Computed values

C vacancy near the interface of SiO₂ on the (11-20) face of 4H-SiC, 5.3 Å into the 4H-SiC from interface 1, at a site bonded to 4 Si by HSE06 (remark: one site in one model; a metastable level; this method missed its lab check) -> transition level above valence band of amorphous SiO2 (-1/-2) 5.16 eV, transition level below conduction band of amorphous SiO2 (-1/-2) 2.31 eV